Computed values

PET-MAD-S 1.6 (machine-learned potential) run on CuRbGeF6 [P312] finished: formation energy = -2.49 eV per atom
SG4 run on Zr4NbGa3 [I4/mmm] finished: reflectance at 589 nm = 61.62 %, refractive index at 589 nm = 4.308, extinction coefficient at 589 nm = 4.089, refractive index at 193 nm = 1.195, extinction coefficient at 193 nm = 2.267
r2SCAN meta-GGA run on Fe4Co4Mn [I4/mmm] (remark: doubtful: it relaxed to a cell whose proportions differ from the given one's by over 8%) finished: magnetic moment = 2.46 μB per atom
r²SCAN+D3(BJ) run on VPtHfS6 [P312] finished: spin polarisation near the Fermi level = 89.95 %, largest spin moment on one atom = 1.246 μB
rVV10 run on C6H14Fe2N4O4Se2 [P-1] finished: bulk modulus = 12 GPa
DFT (PBEsol) run on V2ErRb3O8 [P-3m1], (11-20) biaxial strain, ε = +1.2% (remark: not the ground state) finished: magnetic moment = 0.21 μB per atom
PET-OMat-S (machine-learned potential) run on Ca2FeNi3P4 [P-4m2] (remark: not the ground state; without LO-TO splitting) finished: highest zone-center phonon = 347 cm⁻¹
DFT (PBEsol) run on Ga4InP2As3 [Imm2] finished: electron effective mass = 0.04 electron masses
DFT (PBEsol) run on Ga3Al5As3Sb5 [R3m] finished: bulk modulus = 58 GPa
HSE06 hybrid DFT run on Al3GaNb2 [R-3m] finished: bulk modulus = 152 GPa
GAM run on C3S2 [Cmce], +3% shear, axes [100] and [010] finished: calculated smallest direct gap = 2.197 eV
MACE-MPA-0 (machine-learned potential) run on PbCd3Te4 [P-43m] finished: elastic constant C11 = 35.15 GPa, elastic constant C12 = 26.56 GPa, elastic constant C44 = -3.72 GPa
MACE-MPA-0 (machine-learned potential) run on Ta2ScYO8 [I-4] finished: formation energy = -3.33 eV per atom
HSE06 hybrid DFT run on Be2MgS3 [Cc] finished: volume = 16.7 Å³ per atom
PET-MAD-S 1.6 (machine-learned potential) run on SnCd2S3 [P-3m1] finished: volume = 21.6 Å³ per atom
r2SCAN meta-GGA run on TiPbGe2O7 [C2], cell parameters taken from CaTiGe2O7 finished: hole mass (harmonic mean over directions) = 1.690 m_e
SCAN run on Nb2V9 [C2/m] finished: density of states within about 0.4 eV of the Fermi level = 1.554 states/eV per atom
r2SCAN meta-GGA run on Be2AlGaSi2As6 [P1] finished: formation energy = -0.35 eV per atom
SevenNet-l3i5+D3(BJ) (machine-learned potential) run on Zr2SrBaO6 [Pmm2] (remark: without LO-TO splitting) finished: highest zone-center phonon = 744 cm⁻¹
DFT (PBEsol) run on AlAuHf2 [I4/mmm] finished: elastic Debye temperature = 230.3 K
GLLB-SC run on Be2Cd3Te5 [Imm2] finished: hole mass (harmonic mean over directions) = 0.290 m_e
DFT (PBEsol) run on PdMo3 [Pm-3n] finished: density of states within about 0.2 eV of the Fermi level = 0.966 states/eV per atom, shear modulus (Hill average) = 88.69 GPa, Young's modulus (Hill average) = 239.8 GPa, elastic constant C11 = 496.0 GPa, elastic constant C12 = 156.5 GPa, elastic constant C44 = 55.63 GPa
r²SCANh run on Al2ScGaN4 [I-4m2] finished: volume = 9.4 Å³ per atom
DFT-LDA run on PtSe2 [R-3m] finished: elastic constant C13 = 23.98 GPa, elastic constant C33 = 58.16 GPa, elastic constant C44 = 9.66 GPa, Poisson's ratio (Hill average) = 0.319